Simulation summary

Formula; Space group; Method; Mixing energy relative to GaP and GaAs in the F-43m structure [meV atom⁻¹]
CuAu-ordered Ga2AsP; P-4m2; GFN1-xTB (tight binding); -20.50